Computed values

wurtzite GaN, ruthenium-on-gallium substitution (Ru_Ga), in the q = +1 charge state by DFT (r2SCAN) -> Bader charge of N (mean over 3 atoms 1.9 Å from the defect's centre) -1.40 e, Bader charge of N (one atom 2.0 Å from the defect's centre) -1.42 e, Bader charge of N (one atom 3.1 Å from the defect's centre) -1.61 e, Bader charge of Ga (mean over 10 atoms 3.2 Å from the defect's centre) 1.61 e
(0001) face of beta-Si3N4 bearing 6.0 NH2 and 6.0 NH species per square nanometre, N atom (in Cl3H2NTa; bonded to 2 H and Ta) of the adsorbed product of the step N-TaCl4* + NH3 → N-TaCl3(NH2)* + HCl (earlier: TaCl5 binds at N-H and loses Cl as HCl), adsorbate coverage of 0.67 per nm² by r2SCAN on r2SCAN+rVV10 geometries (remark: the product may have lower forms) -> Bader charge of N (ground state) -1.38 e, Bader charge of N (with the core hole, counting its charge) -1.28 e, adsorbate's gain of Bader electrons with the core hole (which overstates the charge transfer) 0.21
Mo(110) slab with a p(2×1) array of O adatoms in threefold-coordinated hollows (½ monolayer), N atom (bonded to 2 C and Si) of intact adsorbed SiH3(NiPr2), adsorbate coverage of 0.89 per nm² by r2SCAN on r2SCAN+rVV10 geometries (remark: at best metastable, as a reacted form is lower) -> Bader charge of N (ground state) -1.55 e
silanol-terminated SiO2 (α-cristobalite, (101) face) with 4.9 single ≡Si–OH sites per nm², N atom (in C8H23HfN4; bonded to H, N and Hf; accepting an H bond from O) of the adsorbed product of the step O-Hf(NEtMe)3* + Me2NNH2 → O-Hf(NEtMe)2(NHNMe2)* + HNEtMe (earlier: Hf(NEtMe)4 binds at O-H and loses NEtMe as HNEtMe), adsorbate coverage of 0.61 per nm² by r2SCAN on r2SCAN+rVV10 geometries (remark: the product may have lower forms) -> Bader charge of N (ground state) -0.94 e, Bader charge of N (with the core hole, counting its charge) -0.94 e, adsorbate's gain of Bader electrons with the core hole (which overstates the charge transfer) 0.14
bare Ru(0001), N atom (in C8H24N4Ta; bonded to 2 C and Ta, and to Ru of the surface; one of 3 alike) of the adsorbed product of the step Ta(NMe2)5 → Ta(NMe2)4* + NMe2*, coverage 0.99 per nm² by r2SCAN on r2SCAN+rVV10 geometries (remark: the product may have lower forms) -> Bader charge of N (ground state) -1.18 e, Bader charge of N (with the core hole, counting its charge) -1.18 e, adsorbate's gain of Bader electrons with the core hole (which overstates the charge transfer) 0.76, range of the initial-state N 1s shifts over the like atoms (highest less lowest) 0.06 eV
Si2N2O [Cmc21], Sb on Si's site, charge +1, atom: N with 2 Si at 1.73 to 1.74 Å and 1 Sb at 1.92 Å, 1.9 Å from the defect by DFT (r2SCAN) -> Bader charge of N (ground state) -1.98 e, change in the Bader charge of N (from the perfect crystal) 0.33 e
adsorbate-free Rh (111) facet, N atom (in C2H6N; bonded to 2 C, and to 2 Rh of the surface) of reacted Ta(NMe2)5 (split into C8H24N4Ta (on Rh) and C2H6N (on Rh)), adsorbate coverage of 1.01 per nm² by r2SCAN on r2SCAN+rVV10 geometries (remark: other products may be lower) -> Bader charge of N (ground state) -1.01 e, Bader charge of N (with the core hole, counting its charge) -1.10 e, adsorbate's gain of Bader electrons with the core hole (which overstates the charge transfer) 0.79
clean (10-10)-oriented AlN surface, surface N atom (bonded to 3 Al, and to Si of the adsorbate; 0.2 Å above the adsorbate-free surface's top heavy atom) beside reacted SiCl4 (split into Cl3Si (on Al and N) and Cl (on Al)), adsorbate coverage of 1.08 per nm² by r2SCAN on r2SCAN+rVV10 geometries (remark: other products may be lower) -> Bader charge of N (ground state) -2.35 e, Bader charge of N (with the core hole, counting its charge) -1.76 e
InGaZnO4 [P2/m], nitrogen–vacancy complex (N_O–V_In), Ga and Zn ordered in rows, charge +2, on the In site with 6 O at 2.15 to 2.21 Å and the O site with 1 Ga at 1.94 Å and 3 In at 2.21 to 2.23 Å, atom: N with 2 O at 1.27 to 1.28 Å, part of the defect by DFT (r2SCAN) -> Bader charge of N (ground state) 0.61 e
InAs [F-43m], N on As's site at the antiphase boundary on (110), after sliding sideways from the ideal structure, charge 0 by DFT (r2SCAN) -> Bader charge of N (on the site nearest the fault plane) -1.36 e, distance from N to its nearest atom (on the site nearest the fault plane) 1.978 Å, Bader charge of N (far from the fault) -1.44 e, distance from N to its nearest atom (far from the fault) 2.247 Å, relaxation volume (far from the fault) -33.3 Å³
hydroxylated monoclinic HfO2(-111) surface (2.3 terminal OH/nm², 2.3 bridging OH/nm²), N atom (in C2H7N, which has no bond to the surface; bonded to H and 2 C) of reacted Hf(NMe2)4 (split into C6H18HfN3 (on Hf and O) and C2H7N (with H from the slab, with no bond to the surface)), adsorbate coverage of 0.76 per nm² by r2SCAN on r2SCAN+rVV10 geometries (remark: other products may be lower) -> Bader charge of N (ground state) -1.15 e, Bader charge of N (with the core hole, counting its charge) -1.17 e, adsorbate's gain of Bader electrons with the core hole (which overstates the charge transfer) 0.08